CH3NH2 adsorbed on Mo(321) was studied in rev-vdW-DF2, where its minimum adsorbate–surface N–Mo distance equals 2.28 Å, its d(C–H) in the adsorbate equals 1.10 Å, its d(C–N) in the adsorbate equals 1.49 Å and its d(N–H) in the adsorbate equals 1.03 Å.
SiMe3(NMe2) adsorbed on bare β-Mo2N(001) (coverage 0.69 per nm², intact) was studied in vdW-DF2 (remark: the surface is metastable, as it has a lower form), where its shortest N-Mo bond length between adsorbate and surface equals 2.63 Å.
Within rev-vdW-DF2, NH₃(ads) on the mixed Mo–Si termination of tetragonal MoSi₂(110) is found to have a minimum adsorbate–surface N–Mo distance of 2.33 Å and a d(N–H) in the adsorbate of 1.02 Å.